Simulation summary

Compound & Space group & Functional & Result \\
\hline
hexagonal Ni6ZnSn & No. 187 & r2SCAN & bulk modulus 186 GPa \\
orthorhombic K2Cu3InS4 & No. 21 & PBE & E_form -0.61 eV atom⁻¹ \\
orthorhombic ScSi2 & No. 63 & r2SCAN & E_form -0.51 eV atom⁻¹ \\
trigonal YTi3Fe6Co2 & No. 156 & r2SCAN & average volume per atom 14.0 Å3/atom \\